{"compound": "the reaction CCHCO* → CHC* + CO* on Ru(10-15)", "method": "RPBE//rev-vdW-DF2", "remark": "not checked against measurements", "reaction energy at infinite separation of the adsorbed species [eV]": -1.03}
{"compound": "bulk Ir", "space_group": "Fm-3m", "system": "etch reaction Ir(s) + 2 Hacac(g) → Ir(acac)2(g) + H2(g)", "method": "r2SCAN+rVV10", "overall reaction energy per atom removed [eV]": 2.75}